Simulation summary

Compound & System & Functional & Remark & Nuclear quadrupole coupling constant C_Q of ⁶⁷Zn [MHz] & η$_{Q}$ \\
\hline
amorphous InGaZnO4 (cooled at 3 K/ps) & Zn atom (bonded to 4 O at 1.89 to 2.12 Å), defect-free, quenched sample 4 & r²SCAN & such values missed their lab check; a learned potential made the glass; the sign means little, as η is near 1 & 31.4 & 0.94 \\